Crystal	Case	Functional	Core-level Rh 3d5/2 binding energy (from the Fermi level, calibrated to one measured line) [eV]	Core-level Rh 3d5/2 binding-energy shift (relative to the substrate's own line) [eV]
bare Rh(111)	surface Rh atom (bonded to 9 Rh, and to N of the adsorbate; 0.1 Å above the adsorbate-free surface's top heavy atom; one of 3 alike) beside adsorbed atomic N, coverage 1.01 per nm²	PBEsol ΔSCF on r²SCAN+rVV10 geometries	307.25	0.03